crystal  symmetry  case  functional  remark  result
rutile VO$_{2}$  -  Si at the O position, 6.25% Si  HSE06 hybrid DFT  doubtful: the cell's symmetry or starting geometry may have kept it from a lower structure  net spin moment of the cell 8 μB; largest spin moment on one atom 1.449 μB
ZrS$_{2}$I$_{2}$  -  Se at the I position in a sheet, 1 in 12  HSE06 hybrid DFT  -  electron affinity 5.30 eV
AgIn$_{2}$Te$_{3}$I  Cm, No. 8  (010)-oriented surface, 4.4 Å film  AM05  doubtful: it includes the strain energy of another functional's geometry  surface energy 0.24 J/m²
Cu2ZnGeTe4  I-4  Al substituting for Ge, 1 in 5  r2SCAN meta-GGA  doubtful  substitution energy -1.31 eV
Y7Ga3N2  P2/m  Al substituting for Ga (16-fold site), 1 in 6  r²SCAN+D3(BJ)-ATM+SOC  -  density of states within about 0.4 eV of the Fermi level 0.398 states/eV per atom
Pt7Sn3  C2/m  (100) surface, 15.2 Å film  r²SCAN+SOC  -  work function 4.49 eV
Nb5Te4  I4/m  Sc substituting for Nb (7-fold site), 1 in 15  HSE06 hybrid DFT  -  substitution energy -1.44 eV
La$_{6}$Sn$_{2}$NO  Fm$\bar{3}$m, No. 225  C at the N position, 1 in 4  r2SCAN meta-GGA  -  lattice constant a 10.19 Å; mean distance from the doped site to its 6 nearest neighbours 2.544 Å; change in volume per atom 0.834 %
La$_{2}$Rh$_{3}$Zn  R$\bar{3}$m, No. 166  Al at the Zn position, 1 in 4  DFT-LDA  -  density of states within about 0.4 eV of the Fermi level 0.462 states/eV per atom
MoSn$_{3}$S$_{4}$Te$_{4}$  Cm, No. 8  Se at the Te position (4-fold site), 1 in 8  DFT (PBEsol)  doubtful: the cells may differ in a second way, such as a distortion that only some of them made, so their differences needn't come from the stated change  density of states within about 0.4 eV of the Fermi level 0.453 states/eV per atom
MgZn3S4  Cm  (010) surface, 3.8 Å film  SG4  doubtful: it includes the strain energy of another functional's geometry  surface energy 0.38 J/m²
BaPdZnAl  R3m  -  DFT (PBEsol)  -  energy of formation -0.47 eV per atom
Nb$_{4}$RhPt$_{3}$  P4/mmm, No. 123  Ti at the Nb position (next to 4 Nb and 8 Pt), 1 in 16  DFT (PBEsol)  doubtful  substitution energy -0.50 eV
BaSr$_{2}$Zn$_{4}$  Immm, No. 71  -  N12  doubtful: it includes the strain energy of another functional's geometry  energy of formation -0.05 eV per atom
Zn5SSe3Te  R3m  As substituting for S, 1 in 4  DFT (PBEsol)  doubtful: the moment doesn't fit the electron count, so bands are partly filled on this k-mesh  computed widest gap near the Fermi level 0.645 eV; computed gap between filled and empty levels 0.000 eV
cubic perovskite SrTiO$_{3}$  -  neutral vacant O site, 40-atom cell, from the pure elements  r2SCAN meta-GGA  doubtful  defect formation energy 5.93 eV